| Formula | System | Method | Remark | Result |
|---|---|---|---|---|
| amorphous InGaZnO4 with a low mass density of 5.53 g cm⁻³ | O atom (bonded to 1 Ga and 2 Zn; 3.69 Å from the defect) at interstitial H (charge -1; as a hydroxyl; nearest metals Zn at 2.5 Å, Zn at 2.5 Å, Zn at 2.7 Å, Zn at 3.2 Å and Zn at 3.6 Å) | HSE06 on r²SCAN geometries | such values missed their lab check; a learned potential made the glass; it may ionize in a larger cell; metals trap two of the electrons, and in HSE06 such forms are almost never as stable as charge +1; includes a lasting rearrangement of the glass | nuclear quadrupole coupling constant C_Q of ¹⁷O 5.10 MHz |
| non-crystalline In–Ga–Zn oxide with [In]:[Ga]:[Zn] = 2:1:1 | O atom (bonded to 2 Ga and 1 Zn; to 2 In, 1 Ga and 1 Zn without the defect; 3.60 Å from the defect) at an O vacancy holding one H (charge -1; as H on metal; the missing O was bonded to 2 In and 1 Ga; nearest metals In at 1.9 Å, Ga at 2.1 Å, In at 2.3 Å, Zn at 2.7 Å and Zn at 3.2 Å) | HSE06 on r²SCAN geometries | such values missed their lab check; a learned potential made the glass; it may ionize in a larger cell; metals trap two of the electrons, and in HSE06 such forms are almost never as stable as charge +1; the sign means little, as η is near 1 | nuclear quadrupole coupling constant C_Q of ¹⁷O 4.06 MHz |
| amorphous In-Ga-Zn oxide (In:Ga:Zn = 10:1:1) | O atom (bonded to 4 In; 3.48 Å from the defect) at interstitial H (charge -1; as a hydroxyl; nearest metals In at 2.6 Å, In at 2.6 Å, In at 2.6 Å, In at 2.7 Å and In at 3.4 Å) | LAK on r²SCAN geometries | such values missed their lab check; a learned potential made the glass; it may ionize in a larger cell; metals trap two of the electrons, and in HSE06 such forms are almost never as stable as charge +1 | nuclear quadrupole coupling constant C_Q of ¹⁷O 2.12 MHz |
| amorphous In-Zn oxide (In:Zn = 1:2) | O atom (bonded to 3 In and 1 Zn; 2.80 Å from the defect) at an O vacancy holding two H (charge 0; as two H on metals; the missing O was bonded to 4 In; nearest metals In at 2.3 Å, In at 2.6 Å, In at 2.6 Å, In at 2.8 Å and Zn at 3.0 Å) | HSE06 on r²SCAN geometries | such values missed their lab check; a learned potential made the glass | nuclear quadrupole coupling constant C_Q of ¹⁷O 2.49 MHz |
| amorphous GaZnO_x (Ga/Zn = 2/1) | O atom (bonded to 2 Ga and 1 Zn; 3.13 Å from the defect) at an O vacancy holding one H (charge +1; as H on metal; the missing O was bonded to 2 Ga and 1 Zn; nearest metals Ga at 1.8 Å, Zn at 2.2 Å, Ga at 2.8 Å, Ga at 3.1 Å and Ga at 3.3 Å) | DFT-r2SCAN | such values missed their lab check; a learned potential made the glass | nuclear quadrupole coupling constant C_Q of ¹⁷O 4.66 MHz; electric-field-gradient (EFG) asymmetry η 0.08 |
| amorphous In-Ga-Zn oxide (In:Ga:Zn = 1:1:2) | O atom (bonded to 2 Ga and 1 Zn at 1.85 to 2.08 Å), defect-free, quenched sample 6 | r²SCAN with semicore states | such values missed their lab check; a learned potential made the glass | nuclear quadrupole coupling constant C_Q of ¹⁷O -4.07 MHz |
| amorphous GaZnO_x (Ga/Zn = 1/2) | O atom (bonded to 1 Ga and 3 Zn; 3.94 Å from the defect) at an O vacancy holding one H (charge +1; as H on metal; the missing O was bonded to 2 Ga and 1 Zn; nearest metals Ga at 1.8 Å, Zn at 1.9 Å, Zn at 2.5 Å, Ga at 3.2 Å and Zn at 3.6 Å) | DFT-r2SCAN | such values missed their lab check; a learned potential made the glass; includes a lasting rearrangement of the glass | nuclear quadrupole coupling constant C_Q of ¹⁷O -0.95 MHz; electric-field-gradient (EFG) asymmetry η 0.31 |
| non-crystalline In–Ga–Zn oxide with [In]:[Ga]:[Zn] = 3:1:1 | O atom (bonded to 1 In and 2 Zn; 3.91 Å from the defect) at interstitial H (charge -1; as H on metal; nearest metals In at 1.8 Å, Ga at 1.9 Å, In at 2.8 Å, In at 3.0 Å and In at 3.2 Å) | HSE06 on r²SCAN geometries | such values missed their lab check; a learned potential made the glass; usually not the lowest form at this charge | nuclear quadrupole coupling constant C_Q of ¹⁷O 3.66 MHz |
| amorphous InZnO_x (In/Zn = 1/1) | O atom (neighbours In at 2.05 Å (which has 5 O), In at 2.09 Å (5 O), In at 2.18 Å (6 O); 2.54 Å from the defect) at an O vacancy (charge 0; the missing O was bonded to 4 In; nearest metals In at 1.9 Å, In at 2.1 Å, In at 2.2 Å, In at 2.4 Å and Zn at 3.5 Å) | HSE06 on r²SCAN geometries | such values missed their lab check; a learned potential made the glass; it may ionize in a larger cell | nuclear quadrupole coupling constant C_Q of ¹⁷O -3.80 MHz; electric-field-gradient (EFG) asymmetry η 0.48 |
| amorphous In-Zn oxide (In:Zn = 1:5) | O atom (bonded to 4 Zn at 1.92 to 2.06 Å) (the higher in coupling of 2 such), defect-free, quenched sample 1 | LAK on r²SCAN geometries | such values missed their lab check; a learned potential made the glass | nuclear quadrupole coupling constant C_Q of ¹⁷O 1.42 MHz |
| amorphous In-Zn oxide (In:Zn = 1:3) | O atom (bonded to 2 In and 2 Zn; 2.93 Å from the defect) at an O vacancy holding one H (charge +1; as H on metal; the missing O was bonded to 3 In and 1 Zn; nearest metals Zn at 2.0 Å, In at 2.1 Å, In at 2.2 Å, In at 2.7 Å and Zn at 2.8 Å) | HSE06 on r²SCAN geometries | such values missed their lab check; a learned potential made the glass; the sign means little, as η is near 1 | nuclear quadrupole coupling constant C_Q of ¹⁷O 3.35 MHz |
| amorphous In-Ga-Zn oxide (In:Ga:Zn = 4:2:3) | O atom (bonded to 1 In, 1 Ga and 1 Zn; 3.68 Å from the defect) at an O vacancy holding two H (charge 0; as two H on metals; the missing O was bonded to 2 In and 2 Ga; nearest metals Ga at 1.7 Å, Ga at 2.2 Å, In at 2.4 Å, In at 2.4 Å and Zn at 3.6 Å) | DFT-r2SCAN | such values missed their lab check; a learned potential made the glass | nuclear quadrupole coupling constant C_Q of ¹⁷O 5.56 MHz; electric-field-gradient (EFG) asymmetry η 0.42 |
| non-crystalline In–Ga–Zn oxide with [In]:[Ga]:[Zn] = 1:4:1 | O atom (bonded to 1 In and 2 Ga; 3.40 Å from the defect) at interstitial H (charge -1; as a hydroxyl; nearest metals Ga at 2.4 Å, Ga at 2.5 Å, In at 2.6 Å, Ga at 2.7 Å and In at 2.9 Å) | DFT-r2SCAN | such values missed their lab check; a learned potential made the glass; metals trap two of the electrons, and in HSE06 such forms are almost never as stable as charge +1; includes a lasting rearrangement of the glass | nuclear quadrupole coupling constant C_Q of ¹⁷O 3.74 MHz; electric-field-gradient (EFG) asymmetry η 0.32 |
| non-crystalline In–Ga–Zn oxide with [In]:[Ga]:[Zn] = 5:1:6 | O atom (bonded to 1 In and 3 Zn at 2.02 to 2.16 Å), defect-free, quenched sample 4 | LAK on r²SCAN geometries | such values missed their lab check; a learned potential made the glass | nuclear quadrupole coupling constant C_Q of ¹⁷O 3.05 MHz |
| amorphous In-Ga-Zn oxide (In:Ga:Zn = 1:2:1) | O atom (bonded to 3 Ga; 3.21 Å from the defect) at an O vacancy (charge 0; the missing O was bonded to 1 In, 2 Ga and 1 Zn; nearest metals In at 1.4 Å, Ga at 1.8 Å, Zn at 2.5 Å, Ga at 2.5 Å and Ga at 3.5 Å) | HSE06 on r²SCAN geometries | such values missed their lab check; a learned potential made the glass | nuclear quadrupole coupling constant C_Q of ¹⁷O 5.41 MHz |
| non-crystalline In–Ga–Zn oxide with [In]:[Ga]:[Zn] = 5:1:3 | O atom (bonded to 2 In and 2 Zn at 1.99 to 2.17 Å), defect-free, quenched sample 1 | DFT-r2SCAN | such values missed their lab check; a learned potential made the glass | nuclear quadrupole coupling constant C_Q of ¹⁷O -4.07 MHz; electric-field-gradient (EFG) asymmetry η 0.75 |
| amorphous In-Ga-Zn oxide (In:Ga:Zn = 1:3:2) | O atom (bonded to 1 In and 3 Ga; to 3 Ga without the defect; 3.65 Å from the defect) at an O vacancy holding two H (charge 0; as two H on metals; the missing O was bonded to 2 In, 1 Ga and 1 Zn; nearest metals In at 1.6 Å, Ga at 1.8 Å, Zn at 2.7 Å, In at 3.3 Å and Ga at 3.8 Å) | DFT-r2SCAN | such values missed their lab check; a learned potential made the glass; the structure isn't a minimum in HSE06; includes a lasting rearrangement of the glass; the sign means little, as η is near 1 | nuclear quadrupole coupling constant C_Q of ¹⁷O 1.92 MHz; electric-field-gradient (EFG) asymmetry η 0.99 |
| amorphous GaZnO_x (Ga/Zn = 5/1) | O atom (bonded to 2 Ga and 1 Zn at 1.81 to 1.94 Å) (the higher in coupling of 2 such), defect-free, quenched sample 1 | HSE06 on r²SCAN geometries | such values missed their lab check; a learned potential made the glass | nuclear quadrupole coupling constant C_Q of ¹⁷O 5.61 MHz |
| glassy In2O3 | O atom (bonded to 4 In; 3.69 Å from the defect) at interstitial H (charge +1; as a hydroxyl; nearest metals In at 2.6 Å, In at 2.6 Å, In at 2.6 Å, In at 3.1 Å and In at 3.5 Å) | HSE06 on r²SCAN geometries | such values missed their lab check; a learned potential made the glass | nuclear quadrupole coupling constant C_Q of ¹⁷O -2.95 MHz |
| amorphous GaZnO_x (Ga/Zn = 1/5) | O atom (bonded to 4 Zn; 3.33 Å from the defect) at interstitial H (charge +1; as a hydroxyl; nearest metals Zn at 2.3 Å, Zn at 2.4 Å, Zn at 2.5 Å, Zn at 2.7 Å and Zn at 3.0 Å) | HSE06 on r²SCAN geometries | such values missed their lab check; a learned potential made the glass | nuclear quadrupole coupling constant C_Q of ¹⁷O -1.28 MHz |
| amorphous In-Ga oxide (In:Ga = 3:1) | O atom (bonded to 3 In; 3.13 Å from the defect) at an O vacancy (charge 0; the missing O was bonded to 2 In and 1 Ga; nearest metals Ga at 1.6 Å, In at 2.0 Å, In at 2.6 Å, In at 2.9 Å and In at 3.7 Å) | DFT-r2SCAN | such values missed their lab check; a learned potential made the glass | nuclear quadrupole coupling constant C_Q of ¹⁷O 5.43 MHz; electric-field-gradient (EFG) asymmetry η 0.57 |
| non-crystalline In–Ga–Zn oxide with [In]:[Ga]:[Zn] = 2:2:1 | O atom (bonded to 2 Ga and 1 Zn; 3.13 Å from the defect) at interstitial H (charge -1; as a hydroxyl; nearest metals Zn at 2.4 Å, Ga at 2.5 Å, In at 2.5 Å, In at 3.0 Å and Ga at 3.2 Å) | LAK on r²SCAN geometries | such values missed their lab check; a learned potential made the glass; it may ionize in a larger cell; metals trap two of the electrons, and in HSE06 such forms are almost never as stable as charge +1 | nuclear quadrupole coupling constant C_Q of ¹⁷O 5.29 MHz |
| amorphous GaZnO_x (Ga/Zn = 1/1) | O atom (bonded to 2 Ga and 1 Zn; 3.29 Å from the defect) at an O vacancy (charge +2; the missing O was bonded to 2 Ga and 1 Zn; nearest metals Zn at 2.7 Å, Ga at 2.7 Å, Ga at 3.1 Å, Zn at 3.7 Å and Ga at 3.8 Å) | HSE06 on r²SCAN geometries | such values missed their lab check; a learned potential made the glass | nuclear quadrupole coupling constant C_Q of ¹⁷O 6.54 MHz |
| amorphous In-Ga oxide (In:Ga = 1:1) | O atom (neighbours Ga at 1.93 Å (which has 5 O), In at 2.18 Å (6 O), In at 2.19 Å (7 O), In at 2.36 Å (6 O); 2.48 Å from the defect) at interstitial H (charge -1; as H on metal; nearest metals Ga at 1.7 Å, In at 2.0 Å, Ga at 2.7 Å, In at 3.3 Å and In at 3.3 Å) | LAK on r²SCAN geometries | such values missed their lab check; a learned potential made the glass; usually not the lowest form at this charge; the sign means little, as η is near 1 | nuclear quadrupole coupling constant C_Q of ¹⁷O 1.56 MHz; electric-field-gradient (EFG) asymmetry η 0.94 |